First-principles data

Calculations on the reaction Al-O + HCl → Al-Cl + H-O of one molecule with one Al-O bond in amorphous Al2O3 network (in the reaction product formed at one typical 1.79 Å bond, where the attacked Al had 4 O ligands and the departing O bound 3 Al at 125° and 134° to that bond) with r²SCAN+rVV10 (remark: a learned potential made the glass; other bonds change too; the molecule falls apart with no barrier) yield a Bader atomic charge Q of the attacked aluminum centre of 2.48 e, a Bader charge q(O) of the leaving atom of -1.54 e, a q_Bader(Cl of the molecule) of -0.84 e and a net Bader charge on the transferring H of 0.65 e.
Calculations on the reaction Al-N + H2 → Al-H + H-N of one molecule with one Al-N bond in amorphous AlN network (at one 1.79 Å bond picked for a low product, with the attacked Al bonded to 4 N, and the leaving N to 3 Al at angles of 107° and 136° to the bond, with the molecule beside it, before it reacts) with r²SCAN+rVV10 (remark: a learned potential made the glass) yield a Bader atomic charge Q of the attacked aluminum centre of 2.40 e, a Bader charge q(N) of the leaving atom of -2.32 e, a net Bader charge on the reacting molecule's attacking H of -0.14 e and a net Bader charge on the transferring H of 0.02 e.
With r²SCAN+rVV10, we obtain for the reaction Al-O + H2O → Al-OH + H-O of one molecule with one Al-O bond in amorphous Zr2Al2O7 network (at one 1.81 Å bond picked as typical, with the attacked Al bonded to 5 O, and the leaving O to 1 Al and 2 Zr at angles of 112° and 133° to the bond, in the product) (remark: a learned potential made the glass; other bonds change too; the attacked bond doesn't fully break) a Bader atomic charge Q of the attacked aluminum centre of 2.51 e, a Bader charge q(O) of the leaving atom of -1.42 e, a q_Bader(O of the molecule) of -1.53 e and a net Bader charge on the transferring H of 0.65 e.
Calculations on the reaction Al-O + H2O → Al-OH + H-O of one molecule with one Al-O bond in amorphous HfAl2O5 network (at one 1.73 Å bond picked for a low transition state and for a low product, with the attacked Al bonded to 4 O, and the leaving O to 3 Al at angles of 116° and 125° to the bond, before the molecule comes) with r²SCAN+rVV10 (remark: a learned potential made the glass) yield a Bader atomic charge Q of the attacked aluminum centre of 2.48 e and a Bader charge q(O) of the leaving atom of -1.66 e.